- solid C8H24O12Si8 (SMILES C[Si]12O[Si]3(C)O[Si]4(C)O[Si](C)(O1)O[Si]1(C)O[Si](C)(O2)O[Si](C)(O3)O[Si](C)(O4)O1), R-3 molecular crystal with 1 formula unit in the primitive unit cell: r2SCAN-D4//rev-vdW-DF2 (remark: the same calculation in rev-vdW-DF2 missed its lab check on differences between like compounds; melting and decomposition are ignored) base-10 logarithm of the vapor pressure in Pa at 25 °C -9.4, base-10 logarithm of the vapor pressure in Pa at 250 °C 1.4, base-10 logarithm of the vapor pressure in Pa at 300 °C 2.6, base-10 logarithm of the vapor pressure in Pa at 350 °C 3.6, T_subl at p_sat = 1 Torr 554 K